## La3Cu2Sn4 (C2/m), +2% biaxial strain in the (100) plane
PBEsol results
cell volume per atom: 26.1 Å³ per atom

## FeCo5Ga2 (I4/mmm)
r²SCAN results
net magnetization: 1.37 Bohr magnetons per atom